formula  system  method  remark  ⟨d(N–Ga)⟩ for bonds to the surface [Å]  mean Bader (QTAIM) charge of a molecule's largest adsorbed fragment [e]  Δμ per cell vs. the uninhibited surface (positive for positive end outward) [e Å]
amorphous InGaZnO4 with 6.9 OH per nm²  inhibitor layer of aniline (bound by aniline + OH* → C6H6N* + H2O), 1.16 nm² cell, 0.9 molecules per nm²  r2SCAN+rVV10  one patch of a glass that a learned potential made; sensitive to the site; the slab has a lower form  1.85  -0.58  0.05